Calculated properties

- PdPtSi2 in Pmn21, No. 31, (100) slab, 7.1 Å thick film: DFT (PBE) (remark: doubtful: it includes the strain energy of another functional's geometry) E_surf 1.41 J m-2
- rock-salt caesium chloride, (110) slab, 12.2 Å thick film: PET-OMat-S (machine-learned potential) E_surf 0.18 J m-2
- KBiS2 in R-3m, (10-10) surface, 7.2 Å film: DFT (PBEsol) (remark: doubtful: it includes the strain energy of another functional's geometry) E_surf 0.55 J m-2
- wurtzite indium monoantimonide, (10-10) slab, 12.2 Å thick film: SevenNet-l3i5 (machine-learned potential) E_surf 0.27 J m-2
- alpha-dirhodium trioxide, (0001) slab, 6.9 Å thick film: PET-OMAD-S+D3(BJ) (machine-learned potential) E_surf 1.90 J m-2
- CaFCl in P63/mmc, (11-20) surface, 3.9 Å film: DFT (PBE) E_surf 0.28 J m-2
- yttrium sesquioxide in Pccn, No. 56, (010) slab, 6.1 Å thick film: r2SCAN meta-GGA E_surf 1.07 J m-2; vs observed: Y2O3 (cubic, Ia-3): mean surface energy 1.66 J/m² (surface enthalpy)
- Cd5SSe4 in R3m, (11-20) surface, 8.7 Å film: DFT (PBE) E_surf 0.27 J m-2
- MgTa2O6 in P42/mnm, (001) surface, 13.8 Å film: DFT (PBE) (remark: doubtful: it includes the strain energy of another functional's geometry) E_surf 2.01 J m-2
- Na2KAsO4 in I-42m, No. 121, (100) slab, 5.7 Å thick film: DFT-LDA (remark: doubtful: it includes the strain energy of another functional's geometry) E_surf 0.64 J m-2
- CsNiCl3-type cesium cadmium tribromide, (10-10) slab, 13.2 Å thick film: DFT (PBEsol) E_surf 0.08 J m-2
- NbPdSi in Pnma, (001) surface, 15.0 Å film: DFT-LDA (remark: doubtful: it includes the strain energy of another functional's geometry) E_surf 2.61 J m-2
- molybdenum, (110) slab, 6.7 Å thick film: r2SCAN meta-GGA E_surf 3.16 J m-2; vs observed: Mo (Im-3m): mean surface energy 1.96 J/m² (solid at melting point)
- potassium hydride in Fm-3m, No. 225, (001) slab, 16.8 Å thick film: r2SCAN+D3(BJ) (remark: doubtful: it includes the strain energy of another functional's geometry) E_surf 0.23 J m-2
- WTaO4 in Cmmm, No. 65, (100) slab, 10.5 Å thick film: PET-OMAD-S (machine-learned potential) E_surf 1.53 J m-2
- Ni2Fe3 in C2/m, No. 12, (110) slab, 7.5 Å thick film: PET-OMat-S (machine-learned potential) E_surf 2.46 J m-2
- AgAu5 in C2/m, No. 12, (110) slab, 10.9 Å thick film: r2SCAN meta-GGA (remark: doubtful: it includes the strain energy of another functional's geometry) E_surf 1.12 J m-2
- CoMnVSc in P4mm, No. 99, (110) slab, 8.3 Å thick film: DFT (PBEsol) (remark: doubtful) E_surf 2.23 J m-2
- ordered In0.5Ga0.5P in Pmn21, No. 31, (100) slab, 6.0 Å thick film: DFT (PBEsol) E_surf 0.79 J m-2
- ordered AlP0.2As0.6Sb0.2 in R3m, No. 160, (11-20) slab, 4.1 Å thick film: DFT (PBE) E_surf 0.51 J m-2
- MoSiC2 in R3m, (11-20) surface, 6.2 Å film: DFT (PBEsol) (remark: doubtful: it includes the strain energy of another functional's geometry) E_surf 2.21 J m-2
- cubic disilver oxide, (111) slab, 8.1 Å thick film: PET-OMat-S+D3(BJ) (machine-learned potential) E_surf 0.74 J m-2
- Al2Ga in C2/m, No. 12, (100) slab, 14.0 Å thick film: PET-OMAD-S (machine-learned potential) E_surf 0.71 J m-2
- Zr3Ti2VC6 in C2/m, (010) surface, 14.3 Å film: PET-OMAD-S (machine-learned potential) E_surf 3.35 J m-2
- 1T-nickel ditelluride in P-3m1, No. 164, (10-10) slab, 16.6 Å thick film: DFT (PBEsol) (remark: doubtful: it includes the strain energy of another functional's geometry) E_surf 0.63 J m-2
- CsCl-type RuAl, (110) slab, 10.6 Å thick film: RPBE (remark: doubtful: it includes the strain energy of another functional's geometry) E_surf 2.11 J m-2
- fergusonite yttrium orthoniobate, (010) slab, 16.4 Å thick film: DFT (PBE) (remark: doubtful: it includes the strain energy of another functional's geometry) E_surf 1.06 J m-2
- ordered Sn0.5Ge0.5O2 in Cmmm, No. 65, (100) slab, 6.5 Å thick film: PBE+D3(BJ) (remark: doubtful: it includes the strain energy of another functional's geometry) E_surf 1.11 J m-2
- tantalum tetratelluride in P4/mcc, No. 124, (110) slab, 9.2 Å thick film: r2SCAN meta-GGA (remark: doubtful: it includes the strain energy of another functional's geometry) E_surf 0.17 J m-2
- ThPb in R-3m, (11-20) surface, 3.5 Å film: MACE-MPA-0 (machine-learned potential) E_surf 0.93 J m-2
- AlNbO4 in Cmmm, (010) surface, 9.9 Å film: DFT (PBE) E_surf 0.37 J m-2
- B2Te5 in I4/m, No. 87, (100) slab, 4.0 Å thick film: PET-OMAD-S (machine-learned potential) E_surf 0.32 J m-2